{"compound": "p-OSG (SiCOH) with 2 CH3 per 3 Si (cell composition Si27C18O45H54)", "system": "reaction Si-CH3 + HF → Si-F + CH4 of one molecule with one Si-CH3 bond, at one 1.84 Å bond picked for a low transition state, with the attacked Si bonded to O at 1.62, O at 1.62, O at 1.63 and C at 1.84 Å, and the leaving C to H at 1.09, H at 1.10, H at 1.10 and Si at 1.84 Å at angles of 110°, 111° and 111° to the bond", "method": "r2SCAN+rVV10", "remark": "this method missed its lab check on reaction energies; the glass is a bond-switching model", "ΔG of reaction with the byproduct outgassed at 25 °C, 1 bar per gas [eV]": -1.53, "ΔG of reaction with the byproduct outgassed at 400 °C, 1 bar per gas [eV]": -1.48, "ΔG of reaction with the byproduct outgassed at 900 °C, 1 bar per gas [eV]": -1.39}
{"compound": "hydrogenated amorphous SiCN with 39 atomic percent hydrogen (simulated as Si36N22C28H54)", "system": "reaction Si-CH3 + CH3OH → Si-OCH3 + CH4 of one molecule with one Si-CH3 bond, at one 1.86 Å bond picked for a low transition state, with the attacked Si bonded to 2 N and 2 C, and the leaving C to 3 H and 1 Si at angles of 110°, 111° and 112° to the bond", "method": "r2SCAN+rVV10", "remark": "this method missed its lab check on reaction energies; the glass is a bond-switching model", "ΔG of reaction with the byproduct outgassed at 25 °C, 1 bar per gas [eV]": -1.25, "ΔG of reaction with the byproduct outgassed at 400 °C, 1 bar per gas [eV]": -1.15, "ΔG of reaction with the byproduct outgassed at 900 °C, 1 bar per gas [eV]": -1.00}